First-principles data

Task: estimate the r2SCAN meta-GGA result for Ti3MoPt (No. 63).
Answer: permittivity at 633 nm (ε1) 2.2 and permittivity at 633 nm (ε2) 37

Q: What does r2SCAN meta-GGA give for Ho2Al3Si2 (No. 12)?
A: The permittivity at 633 nm (ε1) is 4.8 and the permittivity at 633 nm (ε2) is 28.

Task: estimate the r2SCAN meta-GGA result for Ti2PtAuAl2 (P-6m2).
Answer: permittivity at 633 nm (ε1) -0.08 and permittivity at 633 nm (ε2) 20

Task: estimate the r2SCAN meta-GGA result for SrAgIn4 (No. 63).
Answer: permittivity at 633 nm (ε1) -19 and permittivity at 633 nm (ε2) 21

Task: estimate the r2SCAN meta-GGA result for Mg6AuGa2 (No. 71).
Answer: permittivity at 633 nm (ε1) -9.1 and permittivity at 633 nm (ε2) 6.8

Q: What does r2SCAN meta-GGA give for Ca2PtGe3 (No. 191)?
A: The permittivity at 633 nm (ε1) is 11 and the permittivity at 633 nm (ε2) is 14.

Task: estimate the r2SCAN meta-GGA result for Tb2Ni2In (No. 65).
Answer: permittivity at 633 nm (ε1) -5.3 and permittivity at 633 nm (ε2) 17

Q: What does r²SCAN+rVV10 give for Ti2TaSe6 (P-31m)?
A: The permittivity at 633 nm (ε1) is 0.31 and the permittivity at 633 nm (ε2) is 8.5.

Q: What does r2SCAN meta-GGA give for FeCoRuAl (F-43m)?
A: The permittivity at 633 nm (ε1) is 19 and the permittivity at 633 nm (ε2) is 35.

Q: What does r2SCAN meta-GGA give for Hf3SnC (No. 63)?
A: The permittivity at 633 nm (ε1) is 3.8 and the permittivity at 633 nm (ε2) is 16.

Task: estimate the r2SCAN meta-GGA result for Ti2GeC MAX phase.
Answer: permittivity at 633 nm (ε1) 4.9 and permittivity at 633 nm (ε2) 18

Q: What does r2SCAN meta-GGA give for Ba6Ag5Au (No. 65)?
A: The permittivity at 633 nm (ε1) is 3.1 and the permittivity at 633 nm (ε2) is 5.0.

Task: estimate the r2SCAN meta-GGA result for La2RhPtIn4 (No. 38).
Answer: permittivity at 633 nm (ε1) 3.4 and permittivity at 633 nm (ε2) 23

Q: What does r2SCAN meta-GGA give for SrLa4Pd4 (No. 87)?
A: The permittivity at 633 nm (ε1) is -4.3 and the permittivity at 633 nm (ε2) is 9.6.

Task: estimate the r2SCAN meta-GGA result for Sr2Ag3ZnAl4 (No. 115).
Answer: permittivity at 633 nm (ε1) -11 and permittivity at 633 nm (ε2) 17

Q: What does r²SCAN+rVV10 give for Sr3Y3MgTe8 (R-3m)?
A: The permittivity at 633 nm (ε1) is 6.9 and the permittivity at 633 nm (ε2) is 0.54.

Q: What does r2SCAN meta-GGA give for LaY2Cu2Ga2 (No. 166)?
A: The permittivity at 633 nm (ε1) is 1.1 and the permittivity at 633 nm (ε2) is 21.

Q: What does r2SCAN meta-GGA give for FeRuIrGa (F-43m)?
A: The permittivity at 633 nm (ε1) is 13 and the permittivity at 633 nm (ε2) is 29.

Task: estimate the r²SCAN+rVV10 result for CuTe3 (R-3m).
Answer: permittivity at 633 nm (ε1) -33 and permittivity at 633 nm (ε2) 14

Task: estimate the r2SCAN meta-GGA result for V6NiRu (No. 200).
Answer: permittivity at 633 nm (ε1) -11 and permittivity at 633 nm (ε2) 35

Task: estimate the r2SCAN meta-GGA result for Nb5Ga4 (No. 193).
Answer: permittivity at 633 nm (ε1) -0.57 and permittivity at 633 nm (ε2) 22

Q: What does r2SCAN meta-GGA give for Nb2VSi2 (No. 127)?
A: The permittivity at 633 nm (ε1) is 0.72 and the permittivity at 633 nm (ε2) is 22.

Q: What does r2SCAN meta-GGA give for AgSc6S4 (No. 63)?
A: The permittivity at 633 nm (ε1) is -5.0 and the permittivity at 633 nm (ε2) is 11.

Q: What does r2SCAN meta-GGA give for AgAu5 (No. 8)?
A: The permittivity at 633 nm (ε1) is -11 and the permittivity at 633 nm (ε2) is 2.9.

Task: estimate the r2SCAN meta-GGA result for HfZr2Co (No. 62).
Answer: permittivity at 633 nm (ε1) -0.78 and permittivity at 633 nm (ε2) 24

Task: estimate the r2SCAN meta-GGA result for YAuAl4 (No. 63).
Answer: permittivity at 633 nm (ε1) -1.4 and permittivity at 633 nm (ε2) 32

Task: estimate the r2SCAN meta-GGA result for Y5ScAu6 (No. 71).
Answer: permittivity at 633 nm (ε1) -3.3 and permittivity at 633 nm (ε2) 6.9

Task: estimate the r2SCAN meta-GGA result for Hf2Ni3AgAl2 (P3m1).
Answer: permittivity at 633 nm (ε1) 8.3 and permittivity at 633 nm (ε2) 13

Q: What does r²SCAN+rVV10 give for plutonium monotelluride (No. 221)?
A: The permittivity at 633 nm (ε1) is 8.2 and the permittivity at 633 nm (ε2) is 5.4.

Task: estimate the r2SCAN meta-GGA result for hexagonal Laves phase CeOs2.
Answer: permittivity at 633 nm (ε1) 0.29 and permittivity at 633 nm (ε2) 34

Q: What does r2SCAN meta-GGA give for Sr2NiSn6 (No. 38)?
A: The permittivity at 633 nm (ε1) is -1.2 and the permittivity at 633 nm (ε2) is 16.

Q: What does r2SCAN meta-GGA give for La6Zn5In (No. 65)?
A: The permittivity at 633 nm (ε1) is -4.1 and the permittivity at 633 nm (ε2) is 21.